Q: What does DD-RSH-CAM with spin-orbit coupling give for La2HfSe5 (space group Pnma, No. 62)?
A: The theoretical excess of the least direct gap over the band gap by DD-RSH-CAM is 0.00 eV.

Q: What does DD-RSH-CAM with spin-orbit coupling give for ordered Rb0.5K0.5I (space group Fm-3m, No. 225)?
A: The theoretical excess of the least direct gap over the band gap by DD-RSH-CAM is 0.07 eV.